DFT results

Task: estimate the MACE-MPA-0 (machine-learned potential) result for Cr1 Mo2 N4 Nb1 (P3m1).
Answer: shear modulus (VRH average) 164.7 GPa, Hill-averaged Young's modulus 430.4 GPa, C11 555.5 GPa, C12 253.6 GPa, C13 254.2 GPa and C33 728.5 GPa

Task: estimate the PBEsol result for Ag2 K1 Se2 Tl1 (P-3m1).
Answer: shear modulus (VRH average) 16.62 GPa, Hill-averaged Young's modulus 43.21 GPa, C11 83.43 GPa, C12 46.68 GPa, C13 19.76 GPa and C33 33.84 GPa

Task: estimate the PET-OMat-S (machine-learned potential) result for Al1 Co1 Ir1 Ni1 (Pmmm).
Answer: shear modulus (VRH average) 74.90 GPa, Hill-averaged Young's modulus 200.1 GPa, Poisson's ratio from the Hill-averaged bulk and shear moduli 0.336, longitudinal sound velocity vl (polycrystalline) 5.177 km s⁻¹, S-wave velocity of the polycrystalline material 2.576 km s⁻¹ and Debye temperature from elastic wave velocities 371.9 K

Q: What does PET-OMat-S (machine-learned potential) give for Cu7 Fe1 (I4/mmm)?
A: The shear modulus (VRH average) is 47.68 GPa, the Hill-averaged Young's modulus is 128.6 GPa, the Poisson's ratio from the Hill-averaged bulk and shear moduli is 0.348, the longitudinal sound velocity vl (polycrystalline) is 4.837 km s⁻¹, the S-wave velocity of the polycrystalline material is 2.333 km s⁻¹ and the Debye temperature from elastic wave velocities is 342.4 K.

Task: estimate the SevenNet-0 (machine-learned potential) result for Co5 Ni3 Pd2 (Amm2).
Answer: shear modulus (VRH average) 66.42 GPa, Hill-averaged Young's modulus 179.3 GPa, Poisson's ratio from the Hill-averaged bulk and shear moduli 0.349, longitudinal sound velocity vl (polycrystalline) 5.480 km s⁻¹, S-wave velocity of the polycrystalline material 2.635 km s⁻¹ and Debye temperature from elastic wave velocities 386.7 K

Task: estimate the PET-OMat-S (machine-learned potential) result for F6 Ga1 In1 Ni1 (P312).
Answer: shear modulus (VRH average) 15.03 GPa, Hill-averaged Young's modulus 39.80 GPa, Poisson's ratio from the Hill-averaged bulk and shear moduli 0.324, longitudinal sound velocity vl (polycrystalline) 3.792 km s⁻¹, S-wave velocity of the polycrystalline material 1.933 km s⁻¹ and Debye temperature from elastic wave velocities 253.9 K

Q: What does EAM (force field) give for Mo1 Ti1 (Fd-3m)?
A: The shear modulus (VRH average) is 71.44 GPa, the Hill-averaged Young's modulus is 186.2 GPa, the C11 is 222.0 GPa, the C12 is 125.9 GPa, the C44 is 93.18 GPa and the Poisson's ratio from the Hill-averaged bulk and shear moduli is 0.303.

Task: estimate the PET-OMat-S (machine-learned potential) result for Cr1 Se6 Zr3 (R-3).
Answer: shear modulus (VRH average) 41.17 GPa, Hill-averaged Young's modulus 95.95 GPa, C11 105.4 GPa, C12 19.95 GPa, C13 24.83 GPa and C33 81.71 GPa

Q: What does PET-OMat-S (machine-learned potential) give for CaMn2O3 (Immm)?
A: The shear modulus (VRH average) is 65.42 GPa, the Hill-averaged Young's modulus is 167.4 GPa, the maximum zone-centre vibrational frequency of the computational cell is 510.7 cm⁻¹, the Poisson's ratio from the Hill-averaged bulk and shear moduli is 0.280, the longitudinal sound velocity vl (polycrystalline) is 6.931 km s⁻¹ and the S-wave velocity of the polycrystalline material is 3.833 km s⁻¹.

Task: estimate the SevenNet-0 (machine-learned potential) result for Au3 Pd1 (I4/mmm).
Answer: shear modulus (VRH average) 20.32 GPa, Hill-averaged Young's modulus 58.21 GPa, C11 161.2 GPa, C12 132.3 GPa, C13 134.7 GPa and C33 161.3 GPa

Q: What does PET-OMAD-S (machine-learned potential) give for Hg1 K2 Rb3 Sb2 (R-3m)?
A: The shear modulus (VRH average) is 6.69 GPa, the Hill-averaged Young's modulus is 17.06 GPa, the C11 is 24.83 GPa, the C12 is 9.16 GPa, the C13 is 4.39 GPa and the C33 is 28.35 GPa.

Task: estimate the PET-OMat-S (machine-learned potential) result for Al4 Ni1 Rh1 Ru2 (P4mm).
Answer: shear modulus (VRH average) 99.96 GPa, Hill-averaged Young's modulus 253.3 GPa, C11 287.1 GPa, C12 130.1 GPa, C13 121.7 GPa and C33 311.0 GPa

Q: What does PET-OMAD-S (machine-learned potential) give for Hf1 S4 Sr2 (Pbam)?
A: The shear modulus (VRH average) is 31.11 GPa, the Hill-averaged Young's modulus is 79.07 GPa, the Poisson's ratio from the Hill-averaged bulk and shear moduli is 0.271, the longitudinal sound velocity vl (polycrystalline) is 4.564 km s⁻¹, the S-wave velocity of the polycrystalline material is 2.559 km s⁻¹ and the Debye temperature from elastic wave velocities is 293.7 K.

Task: estimate the MACE-MPA-0 (machine-learned potential) result for ordered In₀.₅Al₀.₅O (Cm).
Answer: shear modulus (VRH average) 13.09 GPa, Hill-averaged Young's modulus 32.41 GPa, Poisson's ratio from the Hill-averaged bulk and shear moduli 0.238, longitudinal sound velocity vl (polycrystalline) 3.091 km s⁻¹, S-wave velocity of the polycrystalline material 1.812 km s⁻¹ and Debye temperature from elastic wave velocities 227.8 K

Q: What does N12 give for O1 Pb1 (Fm-3m)?
A: The shear modulus (VRH average) is 38.23 GPa, the Hill-averaged Young's modulus is 101.3 GPa, the C11 is 166.9 GPa, the C12 is 61.47 GPa, the C44 is 30.77 GPa and the Poisson's ratio from the Hill-averaged bulk and shear moduli is 0.325.

Task: estimate the PET-OMat-S (machine-learned potential) result for Zr2AgNiCu2In2 (P-4m2).
Answer: shear modulus (VRH average) 44.63 GPa, Hill-averaged Young's modulus 118.7 GPa, C11 189.6 GPa, C12 59.54 GPa, C13 100.6 GPa and C33 144.6 GPa